* amorphous phase of In-Ga-Zn-O with 1:3:6 cation stoichiometry, O atom (neighbours Ga at 1.83 Å (which has 4 O), Ga at 1.84 Å (4 O), Zn at 1.99 Å (4 O)), pristine, quenched model 7: LAK ΔSCF on r2SCAN geometries (remark: not checked against measurements; a learned potential made the glass) O 1s core-level shift (CLS) from the mean O binding energy in the pristine film 0.14 eV
* ceria (ceric oxide), Sc at the Ce position next to an O vacancy, charge +1, atom: O with 1 Sc at 2.25 Å and 3 Ce at 2.26 to 2.50 Å, 2.3 Å from the defect: r2SCAN ΔSCF (remark: such values missed their lab check) O 1s XPS chemical shift relative to the defect-free host -0.06 eV, initial-state term of ΔEB(O 1s) (defective minus perfect crystal) -0.09 eV, core-hole screening component of the oxygen 1s XPS chemical shift vs. the defect-free crystal 0.03 eV
* α-cristobalite SiO2(101) with 4.9 single silanols per nm², O atom (in C7H9O3Ru; bonded to O and C; one of 2 alike) of the adsorbed product of the step O-Ru(EtCp)* + O3 → O-Ru(EtCpO3)* (earlier: Ru(EtCp)(dmpd) binds at O-H and loses dmpd as Hdmpd; dmpd = 2,4-dimethylpentadienyl), coverage 0.61 per nm²: r2SCAN ΔSCF on r2SCAN+rVV10 geometries (remark: not checked against measurements; the product may have lower forms; less sure, as electrons probably drifted into a level that the hole pulls down) O 1s core-electron binding energy shift (ΔCEBE) relative to O bound to O in an isolated O₃ molecule -2.69 eV, final-state contribution ΔE_final to the O 1s BE shift from O bonded to a neighboring O in gaseous O₃ -1.80 eV
* amorphous In-Ga-Zn oxide (In:Ga:Zn = 2:1:2), O atom (of a hydroxyl; neighbours Zn at 1.96 Å (which has 4 O), Zn at 2.01 Å (4 O), In at 2.28 Å (6 O); H at 0.981 Å; 0.98 Å from the defect) at interstitial H (charge +1; as a hydroxyl; nearest metals Zn at 2.5 Å, Zn at 2.5 Å, Ga at 2.5 Å, In at 2.7 Å and In at 3.2 Å): HSE06 ΔSCF on r2SCAN geometries (remark: a learned potential made the glass; without the cell's charged background, about 0.2 eV higher per unit of positive charge) O 1s core-level shift (CLS) from the mean O binding energy in the pristine film 1.92 eV